DFT results

Within r2SCAN with spin-orbit coupling, by independent particles and with the shift to HSE06's gap, Br4KSb (space group Pnna, no. 52) (gap: HSE06, wavelength: 589, thickness: 500) is found to have a spread in the absorption edge across light polarizations with SOC of 0.00 eV, an optical absorption coefficient at 589 nm including spin-orbit coupling of 0.00 per μm, an independent-particle electronic dielectric constant ε∞ with SOC of 4.36 and a Vd (with SOC) of 10.5. Within r2SCAN+rVV10, ZrCl4 (space group I41/amd) is found to have a total (electronic + ionic) dielectric constant of 15.9. Within derived from perturbation theory for the dielectric response (r2SCAN), AuH2LiO2 (space group Ibam, no. 72) is found to have an in-plane birefringence of 0.418. BiBrISb (space group C2/m, no. 12) was studied in r2SCAN+D4, where its net magnetic moment μ equals 0.00 μ_B/atom. Within r²SCAN, GaO3Tl (space group P63/mmc, no. 194) is found to have a heat of formation of -1.41 eV atom⁻¹. NiCuSn2 (space group Pmma) was studied in r²SCAN, where its crystal density equals 8.42 g/cc, its E_hull (compound itself excluded from the hull) equals 5 meV atom⁻¹, its cohesive energy equals 3.87 eV atom⁻¹ and its total DOS at the Fermi energy equals 0.42 per eV per atom. Within HSE06, F16Zr5 (space group P4/nnc, no. 126) is found to have a theoretical minimum direct energy gap of 1.85 eV and a crystal density of 5.13 g/cc. Within r²SCAN, K3P4F3 (space group P2/m) is found to have a theoretical minimum direct energy gap of 1.22 eV. Within r2SCAN+rVV10, Br6Ra2Sr (space group I4/mmm, no. 139) is found to have a theoretical minimum direct energy gap of 4.89 eV. Within r²SCAN, H6K3Pt (space group Fm-3m, no. 225) is found to have a heat of formation of -0.33 eV atom⁻¹. Within r2SCAN+rVV10, Cd2Cl3 (space group C2/m) is found to have a crystal density of 3.97 g/cc, an E_hull (compound itself excluded from the hull) of 53 meV atom⁻¹ and a cohesive energy of 2.55 eV atom⁻¹. Cl2I3Sc (space group C2/c, no. 15) was studied in derived from perturbation theory for the dielectric response (r2SCAN), where its largest principal refractive index equals 2.72 and its largest principal value of Z*(Sc) equals 4.45 e.